First-principles data

clean Ir(111), ordered monolayer of the carboxylic acid C3H6O2 (R-COOH → RCOO* + ½ H2, R = ethyl), 5.24 molecules per nm², 1 per cell by r2SCAN+rVV10 on rev-vdW-DF2 geometries (remark: not checked against measurements) → work function of the bare surface 5.64 eV
bare Al(111), ordered monolayer of the phosphonic acid C11H25O3P (R-PO(OH)2 → RPO3H* + ½ H2, R = undecyl), 3.63 molecules per nm², 1 per cell by BEEF-vdW on rev-vdW-DF2 geometries (remark: not checked against measurements) → work function of the bare surface 4.29 eV